Calculated properties

[GW (G₀W₀@LDA)] GeZrO4 in Cmmm: theoretical band gap = 3.1 eV
[hybrid DFT (HSE06)] NbO8Sc2Ta in P2, uniaxial [100] strain of +1.2%: theoretical band gap = 5.2 eV